Simulation summary

| compound | space group | method | remark | energy of mixing from Zr2Ni4GaSb and Zr2Ni4AlSb in the P-3m1 structure [meV/atom] |
|---|---|---|---|---|
| monoclinic AlGaNi8Sb2Zr4 | C2/m, #12 | HISS | doubtful: it includes the strain energy of another functional's geometry | -0.507 |